MACE-MPA-0 (machine-learned potential) run on MgZr2In [Fmmm, no. 69] (remark: doubtful: the cell and its end members may not have kept one structure) finished: MgZr3–MgIn3 mixing energy (I4/mmm endmembers as reference) = -189.3 meV/atom